substitutional Zn on Al sites at the θ-CuAl₂ (112)[11̄0] symmetric tilt boundary, solute coverage 1.21 atoms/nm²
functional: GGA-PBEsol
remark: not checked against measurements; may include another fault beside the boundary; a lower structure may exist
segregation energy at the most favourable site relative to the corresponding bulk CuAl₂ site, negative if bound: -0.32 eV